[r2SCAN+U] orthorhombic MgLiAsO4 (Pnma, no. 62), (011) surface: surface energy σ = 0.99 J m⁻²
[r2SCAN+rVV10] monoclinic SrLi2Br4 (C2/m, no. 12), (40-1) surface: surface energy σ = 0.27 J m⁻²
[r²SCAN] orthorhombic GaCa2SbN4 (Pmn21, no. 31), (110) surface: surface energy σ = 0.81 J m⁻²
[r²SCAN] Hf3Os (I-42m), (101) surface: surface energy σ = 1.97 J m⁻²
[r²SCAN] trigonal La2CaC (P-3m1, no. 164), (10-13) surface: surface energy σ = 0.60 J m⁻²
[r²SCAN] orthorhombic V3C (Cmcm, no. 63), (021) surface: surface energy σ = 2.81 J m⁻²
[r²SCAN] tetragonal Mn2TbGe2 (I4/mmm, no. 139), (001) surface: surface energy σ = 1.25 J m⁻²
[r²SCAN] tetragonal Cu8Ge (I4/mmm, no. 139), (110) surface: surface energy σ = 1.49 J m⁻²
[r²SCAN] InN (F-43m), (331) surface: surface energy σ = 1.83 J m⁻²
[r²SCAN] Pd2Cu5Ga (Pbam), (041) surface: surface energy σ = 1.46 J m⁻²
[r²SCAN] triclinic Fe2Mn13 (P-1, no. 2), (11-2) surface: surface energy σ = 1.82 J m⁻²
[r²SCAN] tetragonal W7Zr (P4/mmm, no. 123), (112) surface: surface energy σ = 3.17 J m⁻²
[r2SCAN+rVV10] tetragonal ordered Hf0.875Zr0.125O2 (I-4m2, no. 119), (101) surface: surface energy σ = 1.57 J m⁻²
[r²SCAN] D03 W3Ta, (211) surface: surface energy σ = 3.67 J m⁻²
[r²SCAN] cubic Cr2MgTe4 (Fd-3m, no. 227), (100) surface (remark: may be polar): surface energy σ = 0.51 J m⁻²
[r²SCAN] orthorhombic Y2Ge3 (Immm, no. 71), (010) surface: surface energy σ = 0.86 J m⁻²